dissociative ionization of gas-phase WF3Cl2 by electron impact to give WF2Cl2⁺ + F + 2e⁻ / r2SCAN-D4//ωB97X-D3(BJ) (remark: not checked against measurements) / thermochemical onset at 0 K 13.04 eV
gas-phase dissociative ionization e⁻ + SnCl3(NEt2) → SnCl2(NEt2) + Cl⁺ + 2 e⁻ / B2GP-PLYP-D3(BJ)//ωB97X-D3(BJ) (remark: not checked against measurements) / thermochemical onset at 0 K 16.14 eV
gas-phase dissociative electron attachment e⁻ + Te(OH)(OMe) → Te(OMe) + OH⁻ / CCSD(T)//ωB97X-D3(BJ) (remark: not checked against measurements) / thermochemical onset at 0 K 1.13 eV
dissociative (e,2e) reaction of gas-phase AlH2(SH) leading to neutral AlH(SH) and the H⁺ ion / CCSD(T)//ωB97X-D3(BJ) (remark: not checked against measurements) / thermochemical onset at 0 K 17.17 eV